Task: estimate the GGA-PBEsol result for Cl segregated to the coincidence interface between Cu(111) and W(110) (Γ = 1/1.11 atoms/nm², 10:8 interface supercell, twisted by 5.3°, W lattice strained -0.3% and -2.3%) (remark: the same calculation in r2SCAN missed its lab check; an idealized interface, with no sites tried inside the W; the conductor would break within itself first).
Answer: Rice-Wang embrittlement energy per solute atom, signed negative for embrittlers and positive for cohesion enhancers, solute ending up on the Cu fracture surface -3.31 eV

Task: estimate the GGA-PBEsol result for fcc Ir Σ7 (321)[1̄11] symmetrical tilt boundary containing Mo (1 solute atom per 0.83 nm²) (remark: only its sign in r2SCAN was checked against measurements).
Answer: ΔW_sep per solute atom (Rice-Wang), solute at the most stable site of either fracture surface, negative for embrittlement -0.24 eV

Task: estimate the r²SCAN result for Ru_Si at the (101) twin boundary of MnP-type NiSi (1 solute atom per 1.01 nm²) (remark: not checked against measurements; may depend strongly on the coverage; the fracture surfaces are metastable).
Answer: ΔW_sep per solute atom (Rice-Wang), solute at the most stable site of either fracture surface, negative for embrittlement -0.86 eV, ΔW_sep per unit area with the solute on its preferred fracture surface, at the most stable site -0.14 J m⁻² and free-surface segregation energy ΔE_seg^FS in NiSi, relative to the solute on a substitutional bulk site, for the most stable site on either fracture surface (negative = segregation favored) -2.19 eV

Task: estimate the RPBE result for Co substituting for Ir at the coincidence interface of IrAl(110) with O-terminated α-quartz SiO2(0001) (one solute atom per 1.27 nm², matched at 10:6 surface cells, rotated by 0°, SiO2 strained by 1.4% and -0.6%) (remark: the same calculation in r2SCAN missed its lab check; an idealized interface, with no sites tried inside the SiO2; the partner has distorted; the conductor would break within itself first; the fracture surfaces are metastable; the bare oxygen-rich face may have a lower form).
Answer: Rice-Wang ΔW_sep per solute, solute retained on the cleaved IrAl surface (< 0 embrittling) 0.24 eV

Q: What does RPBE give for iron at the Mo(110)//bcc Ta(110) coincidence interphase boundary (Γ = 1/0.63 atoms/nm², 9:8 interface supercell, twisted by 19.5°, Ta lattice strained 1.1% and 1.1%) (remark: the same calculation in r2SCAN missed its lab check; an idealized interface, with no sites tried inside the Ta; an atom of the conductor has entered the other material)?
A: The Rice-Wang embrittlement energy per solute atom, signed negative for embrittlers and positive for cohesion enhancers, solute ending up on the Ta fracture surface is -0.35 eV.

Task: estimate the RPBE result for Ar at the [11̄0] Σ11 (332) symmetric tilt grain boundary in bcc Mo (1 solute atom per 0.93 nm²) (remark: only its sign in r2SCAN was checked against measurements).
Answer: solute-induced change in the work of separation per solute atom in the Rice-Wang model, solute staying where cleavage leaves it (negative = embrittling) -5.64 eV

Task: estimate the r²SCAN result for Co on the W site at the (112)[11̄0] symmetric tilt grain boundary in C11b WSi₂ (1 solute atom per 0.82 nm²) (remark: not checked against measurements).
Answer: ΔW_sep per solute atom (Rice-Wang), solute at the most stable site of either fracture surface, negative for embrittlement -1.30 eV, ΔW_sep per unit area with the solute on its preferred fracture surface, at the most stable site -0.25 J m⁻² and free-surface segregation energy ΔE_seg^FS in WSi₂, relative to the solute on a substitutional bulk site, for the most stable site on either fracture surface (negative = segregation favored) -1.83 eV

Q: What does GGA-PBEsol give for Ta substituting for Ru at the Σ3 (111)[1-10] symmetric tilt grain boundary in CsCl-type RuAl (one solute atom per 0.62 nm²) (remark: not checked against measurements; the fracture surfaces are metastable)?
A: The solute-induced change in the work of separation per solute atom in the Rice-Wang model, solute staying where cleavage leaves it (negative = embrittling) is -0.80 eV.

Q: What does r²SCAN give for N at the Cu(001)/TiN(001) coincidence interface (A = 0.83 nm² per solute, coincidence lattice of 13:9 surface meshes, azimuthal rotation 33.7°, TiN strained by 1.5% and 1.5%) (remark: this method missed its lab check; an idealized interface, with no sites tried inside the TiN)?
A: The Rice-Wang ΔW_sep per solute, solute retained on the cleaved TiN surface (< 0 embrittling) is 0.84 eV and the W_sep(segregated) − W_sep(clean) per unit area, solute on the TiN fracture surface is 0.16 J m⁻².

Q: What does GGA-PBEsol give for Ti substituting for Mo at the coincidence interface of tetragonal MoSi2(110) with Ti-terminated TiN(111) (A = 0.71 nm² per solute, coincidence lattice of 4:9 surface meshes, azimuthal rotation 0.1°, TiN strained by 0.9% and 0.6%) (remark: the same calculation in r2SCAN missed its lab check; an idealized interface, with no sites tried inside the TiN; the conductor would break within itself first)?
A: The Rice-Wang ΔW_sep per solute, solute retained on the cleaved TiN surface (< 0 embrittling) is 2.40 eV.

Task: estimate the r²SCAN result for interfacial Cr in the Mo(110)/Si₃N₄(0001) coincidence interface (beta polymorph of Si₃N₄) (A = 1.05 nm² per solute, coincidence lattice of 15:2 surface meshes, azimuthal rotation 19.5°, Si₃N₄ strained by 3.6% and 1.5%) (remark: this method missed its lab check; an idealized interface, with no sites tried inside the Si3N4; the fracture surfaces are metastable).
Answer: Rice-Wang embrittlement energy per solute atom, signed negative for embrittlers and positive for cohesion enhancers, solute ending up on the Mo fracture surface 0.35 eV and change in work of separation per unit area (solute on the Mo fracture surface) 0.05 J m⁻²

Q: What does RPBE give for Sb on the Si site at the Si-terminated NiSi₂(111)/Si-terminated 3C-SiC(111) coincidence interface (A = 1.13 nm² per solute, coincidence lattice of 9:13 surface meshes, azimuthal rotation 13.9°, SiC strained by 2.9% and 2.9%) (remark: the same calculation in r2SCAN missed its lab check; an idealized interface, with no sites tried inside the SiC; the conductor would break within itself first)?
A: The Rice-Wang ΔW_sep per solute, solute retained on the cleaved NiSi₂ surface (< 0 embrittling) is -1.38 eV.